First-principles data

When SrPt4In6 (space group I-42m) is calculated with r2SCAN, the strontium electric field gradient (V$_{zz}$) is 7.09 ×10²¹ V/m², the Sr-site field-gradient asymmetry parameter is 0.00, the modulus of the strontium nuclear quadrupole coupling e²Qq/h is 52.3 MHz and the highest NQR transition frequency for Sr is 8.72 MHz.
When Ag$_3$LaF$_6$ (space group P2$_1$/c, #14) is calculated with r2SCAN, the lanthanum electric field gradient (V$_{zz}$) is -3.16 ×10²¹ V/m², the La-site field-gradient asymmetry parameter is 0.28, the modulus of the lanthanum nuclear quadrupole coupling e²Qq/h is 15.7 MHz and the highest NQR transition frequency for La is 3.34 MHz.